optB86b-vdW predicts that IrTeSe [No. 156] has a formation energy from the elements of -0.2 eV/atom.
r2SCAN+U predicts that Cs2MnVI6 [No. 225] has a density of 4.75 g/cc and a signed distance to the hull of all other phases (positive above) of 65 meV/atom.
r2SCAN, of the electrons alone predicts that CaBeF4 [I41/amd] has a birefringence Δn of 0.021 and an index of refraction (n) of 1.423. In experiments on it, the refractive index is 1.393 (at 589 nm, greatest principal value).
r2SCAN gives Mn3SnH [No. 221] an average volume per atom of 13 Å³ per atom.
HSE06+D3 predicts that zirconium triselenide [No. 11] has a formation energy from the elements of -1.3 eV/atom.
HSE06 gives ordered Mg0.5Cd0.5F2 [No. 36] a calculated bandgap energy of 6.0 eV.
r2SCAN+rVV10 predicts that ordered ZrAs0.5P0.5 [No. 166] has a density of 6.21 g/cc, a cohesive energy per atom of 6.08 eV/atom and a D(E_F) of 0.434 per eV per atom.
PBEsol predicts that LiSr2Pt2 [No. 71] has a minimum eigenvalue of the electron-phonon resistivity tensor ρ_e-ph at room temperature of 6.91 uOhm cm, an electrical resistivity anisotropy ratio (max/min) of 2.50, an electron-phonon resistivity at 77 K in the Ziman approximation of 2.32 uOhm cm, a temperature coefficient of the phonon-limited resistivity at room temperature of 0.35 % per K, a τ_Drude(300 K) of 22.9 fs and a DFT-PBEsol intraband plasma frequency of 4.34 eV.
DD-r2SCANH with spin-orbit coupling predicts that ZnAlSbTe [No. 9] has an offset of the lowest direct gap above the band gap computed with DD-r²SCANH of 0.07 eV.
a switching path (energies and Berry phases in r2SCAN+U) predicts that LiMnF3 [No. 161] has a theoretical polarization switching field of 13.8 MV/cm.
PBEsol predicts that rhenium monosilicide [No. 198] has an electrical resistivity of a square nanowire 8 nm wide at room temperature of 77.0 uOhm cm.
r2SCAN+D4 gives GaOF [No. 31] a magnetic moment of 0.0 μ_B/atom.
r2SCAN+rVV10 predicts that Rb2MoSe4 [No. 62] has an average volume per atom of 33 Å³ per atom.
r2SCAN, of the electrons alone, at long wavelengths predicts that KNaAl2Te4 [P4/mcc] has a birefringence Δn of 0.291 and an index of refraction (n) of 2.481.
PET-OMAD, anharmonic (SCPH) (on a structure that the potential relaxed and DFT didn't) gives CaAgSb [No. 186] (temperature: 300) a lowest static mode wavenumber in the superlattice at room temperature from SCPH using a machine-learned force field of 25 cm-1, a SCPH static frequency of the lowest cell-doubling phonon at room temperature with an MLIP of 41 cm-1, an anharmonicity measure σ^A at room temperature (SCPH, MLIP) of 0.27, a F_vib(300 K, SCPH, MLIP) of -48.8 meV/atom and a temperature above which the structure is dynamically stable by SCPH with a machine-learning interatomic potential of 0.0 K.
r2SCAN predicts that LiAuTe [No. 63] has an ε_∞ (r2SCAN) of 6.43.